{"formula": "a 6-atom Al cluster on monolayer MoSe2", "case": "unreacted with the surface", "xc": "HSE06+D3(BJ)//r2SCAN+rVV10", "remark": "the same calculation in r2SCAN+rVV10 missed its lab check", "energy of the heaped or upright form less the flat-lying form [eV]": -0.70}
{"formula": "amorphous In-Ga oxide (In:Ga = 1:2)", "case": "O atom (bonded to 3 Ga; 2.86 Å from the defect) at an O vacancy (charge +2; the missing O was bonded to 3 Ga; nearest metals Ga at 1.9 Å, Ga at 2.1 Å, Ga at 2.4 Å, Ga at 3.1 Å and In at 3.3 Å)", "xc": "r²SCAN", "remark": "such values missed their lab check; a learned potential made the glass", "quadrupole coupling C_Q of ¹⁷O [MHz]": 5.88, "field-gradient asymmetry η": 0.38}
{"formula": "InGaZnO4 (amorphous, low density, 5.53 g/cm³)", "case": "O atom (bonded to 2 Ga; to 2 Ga and 1 Zn without the defect; 3.51 Å from the defect) at an O vacancy (charge +2; the missing O was bonded to 1 In, 1 Ga and 2 Zn; nearest metals Zn at 1.5 Å, Ga at 2.3 Å, In at 2.4 Å, Ga at 3.2 Å and Zn at 3.3 Å)", "xc": "HSE06 on r2SCAN geometries", "remark": "such values missed their lab check; a learned potential made the glass", "quadrupole coupling C_Q of ¹⁷O [MHz]": 4.86}
{"formula": "amorphous gallium zinc oxide with an atomic Ga:Zn ratio of 1:1", "case": "O atom (bonded to 2 Ga and 1 Zn; 2.73 Å from the defect) at an O vacancy holding one H (charge -1; as H on metal; the missing O was bonded to 2 Ga and 1 Zn; nearest metals Ga at 1.8 Å, Ga at 1.8 Å, Zn at 2.4 Å, Zn at 3.0 Å and Zn at 3.3 Å)", "xc": "LAK on r2SCAN geometries", "remark": "such values missed their lab check; a learned potential made the glass; metals trap two of the electrons", "quadrupole coupling C_Q of ¹⁷O [MHz]": 4.30}
{"formula": "amorphous gallium zinc oxide with an atomic Ga:Zn ratio of 5:1", "case": "Ga atom (bonded to 5 O; 3.26 Å from the defect) at an O vacancy holding two H (charge 0; as two H on metals; the missing O was bonded to 3 Ga; nearest metals Ga at 1.8 Å, Ga at 2.1 Å, Ga at 2.2 Å, Ga at 3.1 Å and Zn at 3.4 Å)", "xc": "HSE06 on r2SCAN geometries", "remark": "such values missed their lab check; a learned potential made the glass", "quadrupole coupling C_Q of ⁷¹Ga [MHz]": -13.3}
{"formula": "ordinary Si–Si bond with additional F in the vicinity of the interface of SiO2 with (001) silicon (model 2)", "case": "z = 1.9 Å into Si, with z = 0 at interface 1", "xc": "HSE", "remark": "one site in one model; this method missed its lab check", "isotropic Si-29 hyperfine coupling of the atom with the most spin (charge state 0) [MHz]": -493.0}
{"formula": "amorphous In-Ga-Zn-O (In:Ga:Zn = 4:2:3)", "case": "O atom (bonded to 3 In; 3.26 Å from the defect) at interstitial H (charge +1; as a hydroxyl; nearest metals In at 2.6 Å, In at 2.7 Å, In at 2.8 Å, In at 2.9 Å and Ga at 3.1 Å)", "xc": "LAK on r2SCAN geometries", "remark": "such values missed their lab check; a learned potential made the glass", "quadrupole coupling C_Q of ¹⁷O [MHz]": 5.20}
{"formula": "MgO", "sg": "Fm-3m", "case": "Au on Mg's site, net spin 2 μB at charge +1 and 1 μB at charge 0", "xc": "r2SCAN + one-dimensional multiphonon theory with HSE06 coupling", "remark": "the spin is unsure; the carrier changes its orbital on the way; from an extrapolated curve; other routes probably dominate; such values missed their lab check badly, and real capture can be far faster", "direct multiphonon capture cross-section at 300 K (electron capture at charge +1) [cm²]": 1e-22}
{"formula": "baddeleyite (ZrO2)", "case": "Ag-on-Zr substitution (Ag_{Zr}), charge -2, spin 1/2, about C1 symmetry, nucleus: O with 2 Zr at 1.97 to 2.09 Å and 1 Ag at 2.08 Å, 2.08 Å from the atom with the most spin", "xc": "r2SCAN on HSE06 geometries", "remark": "in a test radical the isotropic part was over 25% off the all-electron value", "isotropic ¹⁷O hyperfine coupling a [MHz]": -56.1, "axial ¹⁷O hyperfine coupling b (A∥ = a + 2b) [MHz]": -18.0}
{"formula": "near-interfacial arsenic vacancy in the Al2O3/In0.5Ga0.5As(110) system", "case": "0.6 Å into the In0.5Ga0.5As from interface 1, the upper (110) face of In0.5Ga0.5As against Al2O3, at a site bonded to 1 Al + 2 Ga + 1 In", "xc": "r²SCAN", "remark": "one site in one model; includes a wider rearrangement of the stack; not converged with the cell's size; the same calculation in HSE06 missed its lab check", "transition level above valence band of In0.5Ga0.5As (+1/-1) [eV]": 0.14}
{"formula": "CHF3 on the bare In0.5Ga0.5As(110) surface", "case": "coverage 0.69 × 10¹⁴ cm⁻², molecular state", "xc": "r2SCAN+rVV10", "remark": "the alloy is an ordered stand-in", "deformation energy of the surface [eV]": 0.00, "deformation energy of the adsorbate [eV]": 0.02, "interaction energy of the deformed adsorbate and surface [eV]": -0.34, "nonlocal dispersion term of the adsorption energy [eV]": -0.15, "zero-point energy change on adsorption [eV]": 0.01, "highest harmonic wavenumber of the adsorbate [cm-1]": 3111}
{"formula": "substitutional Si–V_Rh pair diffusion along the Σ3 (111)[1-10] symmetric tilt grain boundary in CsCl-type RhAl", "xc": "GGA-PBEsol", "remark": "not checked against measurements", "segregation energy from the same defect in bulk RhAl (negative if bound) [eV]": -2.83}
{"formula": "O vacancy close to the SiO2/Al0.25Ga0.75N interface for the two polar orientations of Al0.25Ga0.75N", "case": "3.0 Å into the amorphous SiO2 from interface 1, the metal face, (0001), of Al0.25Ga0.75N against SiO2, total charge 0, reaction: Si-Si + H2O → Si-OH + H-Si", "xc": "HISS + transition-state theory with a kT/h prefactor", "remark": "one path at one site in one model; may include a change elsewhere in the stack; more than one step, with one saddle converged; not checked against measurements", "log10 of the zero-point-corrected reverse rate per second (at 125 °C)": -24.1, "log10 of the zero-point-corrected reverse rate per second (at 400 °C)": -8.7}
{"formula": "AuAl2", "sg": "Fm-3m", "case": "isolated 2.9 nm thick (100) slab, 19-atomic-layer slab with two Al-terminated surfaces", "xc": "PBEsol + non-self-consistent spin-orbit coupling on rescaled r2SCAN geometries", "density of states at the Fermi level [states/(eV atom)]": 0.359}
{"formula": "solid Nb2(OiPr)8(OMe)2", "case": "molecular crystal (hypothetical), prototype: Ta analogue, space group: P-1, f.u. per primitive cell: 1", "xc": "r2SCAN-D4//rev-vdW-DF2", "remark": "the same calculation in rev-vdW-DF2 missed its lab check on differences between like compounds; melting and decomposition are ignored; this method overstates metal-organics' vapor pressures, on average over tenfold; a very soft mode may overstate the entropy and pressure", "log10 of the vapor pressure in Pa (25 °C)": -1.9, "log10 of the vapor pressure in Pa (75 °C)": 1.3, "log10 of the vapor pressure in Pa (125 °C)": 3.6, "log10 of the vapor pressure in Pa (175 °C)": 5.5, "sublimation temperature at a vapor pressure of 1 Torr [K]": 364}
{"formula": "amorphous indium zinc oxide with an atomic In:Zn ratio of 5:1", "case": "O atom (bonded to 4 In; 2.55 Å from the defect) at an O vacancy holding two H (charge 0; as two H on metals; the missing O was bonded to 2 In and 1 Zn; nearest metals Zn at 1.9 Å, In at 2.2 Å, In at 2.4 Å, Zn at 3.2 Å and In at 3.4 Å)", "xc": "r²SCAN", "remark": "such values missed their lab check; a learned potential made the glass; the structure isn't a minimum in HSE06", "quadrupole coupling C_Q of ¹⁷O [MHz]": -3.45, "field-gradient asymmetry η": 0.82}
{"formula": "hydroxylated monoclinic HfO2(-111) surface (2.3 terminal OH/nm², 2.3 bridging OH/nm²)", "case": "O atom (in Br2HHfO; bonded to H and Hf, and to Hf of the surface) of the adsorbed product of the step O-HfBr3* + H2O → O-HfBr2(OH)* + HBr (earlier: HfBr4 binds at O-H and loses Br as HBr), 0.76 nm⁻² coverage", "xc": "r2SCAN ΔSCF on r2SCAN+rVV10 geometries", "remark": "not checked against measurements; the product may have lower forms", "core-level O 1s binding-energy shift (relative to O bonded to 2 H in gaseous H2O) [eV]": -3.14, "initial-state part of the O 1s shift (relative to O bonded to 2 H in gaseous H2O) [eV]": 0.19, "final-state (screening) part of the O 1s shift (relative to O bonded to 2 H in gaseous H2O) [eV]": -3.33}
{"formula": "Cl elimination from SiCl3OC(CH3)(CHC(CH3)(O))* on Sc/Si-terminated ScSi(010), lattice axes ordered c < a < b, yielding SiCl2OC(CH3)(CHC(CH3)(O))* + Cl*", "xc": "optB88-vdW//rev-vdW-DF2", "remark": "the same calculation in rev-vdW-DF2 missed its lab check; it probably has a faster way to split", "energy of the transition state relative to the gas-phase reactant [eV]": -3.56}
{"formula": "W diffusion along the Σ11 (113)[1-10] symmetric tilt grain boundary in bcc Mo", "xc": "GGA-PBEsol", "remark": "the same calculation in r2SCAN missed its lab check", "energy of the substitutional W above the most stable state of W there [eV]": 0.00, "energy of the W interstitial or interstitialcy above the most stable state of W there [eV]": 1.19}
{"formula": "cesium adatom on a free-standing trigonal-prismatic (2H) MoS2 monolayer", "xc": "r2SCAN+rVV10", "remark": "a further charge may be stable", "most stable charge with Fermi level in mid gap [e]": 1}
{"formula": "amorphous In-Zn oxide (In:Zn = 1:2)", "case": "O atom (neighbours Zn at 1.91 Å (which has 3 O), Zn at 2.00 Å (5 O), Zn at 2.04 Å (4 O), Zn at 2.20 Å (5 O); 2.49 Å from the defect) at an O vacancy holding one H (charge +1; as H on metal; the missing O was bonded to 4 Zn; nearest metals Zn at 1.8 Å, Zn at 1.8 Å, Zn at 2.0 Å, Zn at 2.4 Å and Zn at 3.1 Å)", "xc": "r²SCAN", "remark": "such values missed their lab check; a learned potential made the glass", "quadrupole coupling C_Q of ¹⁷O [MHz]": 2.77, "field-gradient asymmetry η": 0.32}
{"formula": "NH2NH(ads) on Rh(111) precovered with cyclopentadienyl (Cp) groups at 1.9 per nm²", "case": "1.57 nm² surface supercell", "xc": "r2SCAN+rVV10//rev-vdW-DF2", "remark": "the same calculation in rev-vdW-DF2 missed its lab check on clean surfaces; the slab's lower magnetic state isn't used", "formation energy (against NH3(g) and H2(g)) [eV]": 0.77}
{"formula": "4H-SiC", "case": "S-Ga pair (S_{C}–Ga_{Si}), 4H polytype, charge 0, spin 1/2, on the hexagonal site of C and the hexagonal site of Si, about C1 symmetry, nucleus: Si with 4 C at 1.87 to 1.89 Å, 3.1 Å from the atom with the most spin", "xc": "PBEsol on HSE06 geometries", "remark": "may not be the lowest state of this charge; the cell is far too small for this state; sensitive to the k-mesh; rough, as it's sensitive to the k-mesh; the isotropic part lacks core polarization", "isotropic ²⁹Si hyperfine coupling a [MHz]": -35.5, "axial ²⁹Si hyperfine coupling b (A∥ = a + 2b) [MHz]": -1.13}
{"formula": "aqueous-phase rupture of the Si–O linkage by H3PO4 in zirconium silicate modeled as the cluster SiF3-OZr(OH)3", "case": "microsolvated by 3 extra waters, 1 mol/L etchant, associative route", "xc": "r2SCAN-D4/SMD//B3LYP-D4", "remark": "this method missed its lab check; no saddle was found, so a constrained structure stands in for it; includes the metal's uptake of water; the metal may hold too few waters; forms with a further bridge, which can be much lower, were left out", "Gibbs energy of the third transition state relative to the separated reactants (Si-O breaks, 25 °C) [kJ/mol]": -0.8}